In4N3As (Pmm2) was studied in GFN1-xTB (tight binding) (remark: without LO-TO splitting), where its highest-frequency Γ mode without LO–TO splitting equals 434 cm^-1.

Pb4GeSn3 (Amm2) (-0.8% biaxial strain in the (010) plane) was studied in PET-MAD-S 1.6 (machine-learned potential), where its cell volume per atom equals 36.4 Å3/atom.

CaPdAlSi2 (I-4m2) was studied in HSE12s, where its lowest optical-branch frequency at the BZ center (negative for an imaginary mode) equals 90.16 cm^-1.

Within DFT-PBEsol, Nb2Pt3 (Immm) is found to have a computed band-gap energy of 0.00 eV.

ZrTi4VN6 (P3m1) was studied in DFT-HSE06, where its E_f equals -1.67 eV/atom.

Within DFT-PBEsol, YAgSe2 (C2/m) is found to have a bulk elastic modulus of 47 GPa.

Within DFT-PBEsol, Be2HgZnSe4 (Cm) is found to have a bulk elastic modulus of 65 GPa.

CaNiAu (Imma) was studied in DFT-r2SCAN, where its E_f equals -0.44 eV/atom.

When unstrained BeSe (zincblende, F-43m) is measured, the smallest direct gap is 5.5 eV (direct gap at zone centre). B3 BeSe (-2.4% biaxial strain in the (111) plane) was studied in DFT-HSE06, where its computed direct band gap equals 5.348 eV, its energy relative to the unstrained structure equals 12.96 meV per atom and its avg. in-plane stress (+ = tension) equals -5.209 GPa.

Within SevenNet-l3i5 (machine-learned potential), SrCa3Cl4Br4 (Cm) is found to have a bulk elastic modulus of 19 GPa.

In the lab, CuSO4 (CuSO4 type, Pnma) shows an ordered moment of 0.8 μB (for Cu, neutron diffraction). CuSO4 (I-4) was studied in DFT-HSE06, where its maximum site-projected spin moment equals 0.804 μ_B.

Zn3Cd (R-3m) was studied in DFT-PBEsol (remark: doubtful), where its density of states N(E) averaged over approximately E_F ± 0.2 eV equals 0.338 states/eV per atom and its average v_F equals 10.49 10⁵ m/s.

ZnSiN2 (P3m1) (+1.5% uniaxial strain along [11-20], other dimensions held) was studied in DFT-r2SCAN, where its nearest-neighbor distance averaged over all atoms equals 1.780 angstrom, its d_min(Si–first shell) equals 1.648 angstrom and its maximum distance from Si to its first-shell neighbors equals 1.648 angstrom.

TaSi5C6 (P3m1) was studied in vdW-DF3-opt1, where its E_f equals -0.15 eV/atom.

Cd4HgSSeTe3 (Cm) was studied in DFT-r2SCAN, where its E_f equals -0.56 eV/atom.

Within DFT-HSE06, V3Pt5 (Amm2) is found to have a computed band-gap energy of 0.00 eV.